Calculated properties

Within DD-r2SCAN, an O<sub>i</sub> center in monoclinic indium gallium zinc oxide [P2/m] (no cation disorder, net spin moment per supercell 0 μB in charge state +2 and 1 μB in charge state +1) (remark: one vibration describes it poorly; such values missed their lab check) is found to have an effective phonon energy (charge +2, along the +2/+1 configuration coordinate) of 43 meV and an effective phonon energy (charge +1, along the +2/+1 configuration coordinate) of 29 meV.